r2SCAN run on Cu2In3Si2 (C2/m) finished: mean atomic volume = 18.9 A^3/atom
r2SCAN run on Ga2AgPd (P4/mmm, no. 123) finished: mean atomic volume = 15.7 A^3/atom
PET-OMat-S (machine-learned potential) run on Cu6YLaCa (P6/mmm, no. 191) finished: lowest q = 0 optical phonon frequency ν_opt (minus sign if imaginary) = 43.31 cm⁻¹
r2SCAN+D3(BJ)-ATM run on Sn2Cu2Y (P4/nmm, no. 129), +2% equibiaxial strain in (001) (remark: doubtful) finished: average DOS within approximately ±0.2 eV of the Fermi level = 0.292 states/eV per atom, strain energy per atom = 6.377 meV atom⁻¹